{"compound": "Sn₂Ti₃O₁₀", "space_group": "#35", "method": "r²SCAN with the gap of HSE06, with independent particles", "maximum principal long-wavelength index of refraction": 2.31, "single-oscillator energy E0 [eV]": 7.4}
{"compound": "antimony telluride", "space_group": "#62", "method": "r²SCAN with the gap of HSE06, with independent particles", "maximum principal long-wavelength index of refraction": 6.00, "single-oscillator energy E0 [eV]": 1.8}
{"compound": "Sn₃Os₂", "space_group": "#60", "method": "r²SCAN with the gap of HSE06, with independent particles", "maximum principal long-wavelength index of refraction": 4.63, "single-oscillator energy E0 [eV]": 2.6}
{"compound": "silver tungstate", "space_group": "#58", "method": "r²SCAN with the gap of HSE06, with independent particles", "maximum principal long-wavelength index of refraction": 2.24, "single-oscillator energy E0 [eV]": 7.1}
{"compound": "Ag2BeGeO4", "space_group": "I-4", "method": "r²SCAN with the gap of HSE06, with independent particles", "maximum principal long-wavelength index of refraction": 1.99, "single-oscillator energy E0 [eV]": 7.8}
{"compound": "InZnAsSe", "space_group": "#31", "method": "r²SCAN with the gap of HSE06, with independent particles", "maximum principal long-wavelength index of refraction": 2.95, "single-oscillator energy E0 [eV]": 3.4}
{"compound": "PbSi3O8", "space_group": "P3221", "method": "r²SCAN with the gap of HSE06, with independent particles", "maximum principal long-wavelength index of refraction": 1.66, "single-oscillator energy E0 [eV]": 9.1}
{"compound": "Al2SnTe", "space_group": "I-42d", "method": "r²SCAN+rVV10 with the gap of HSE06, with independent particles", "maximum principal long-wavelength index of refraction": 3.32, "single-oscillator energy E0 [eV]": 3.5}
{"compound": "SrGeTeO₆", "space_group": "#149", "system": "gap: own", "method": "PBEsol, with independent particles", "maximum principal long-wavelength index of refraction": 1.98, "single-oscillator energy E0 [eV]": 8.0}
{"compound": "SnIn₄Te₇", "space_group": "#31", "method": "r²SCAN+rVV10 with the gap of HSE06, with independent particles", "maximum principal long-wavelength index of refraction": 2.96, "single-oscillator energy E0 [eV]": 3.8}
{"compound": "Sr₂TiO₉As₂", "space_group": "#14", "method": "r²SCAN with the gap of HSE06, with independent particles", "maximum principal long-wavelength index of refraction": 1.88, "single-oscillator energy E0 [eV]": 9.6}
{"compound": "Y3InO6", "space_group": "Ia-3", "method": "r²SCAN with the gap of HSE06, with independent particles", "maximum principal long-wavelength index of refraction": 1.91, "single-oscillator energy E0 [eV]": 9.8}
{"compound": "In₅As₃S₃", "space_group": "#8", "system": "gap: G0W0", "method": "r²SCAN+rVV10 with the gap of G0W0@r²SCAN, with independent particles", "maximum principal long-wavelength index of refraction": 2.84, "single-oscillator energy E0 [eV]": 4.2}
{"compound": "ZnBa₂As₂", "space_group": "#72", "system": "gap: own", "method": "r²SCAN, with independent particles", "maximum principal long-wavelength index of refraction": 3.26, "single-oscillator energy E0 [eV]": 2.8}
{"compound": "TaNaN₂", "space_group": "#227", "method": "r²SCAN+rVV10 with the gap of HSE06, with independent particles", "maximum principal long-wavelength index of refraction": 3.06, "single-oscillator energy E0 [eV]": 3.3}
{"compound": "NbTlB₂O₆", "space_group": "#33", "method": "r²SCAN with the gap of HSE06, with independent particles", "maximum principal long-wavelength index of refraction": 1.95, "single-oscillator energy E0 [eV]": 8.3}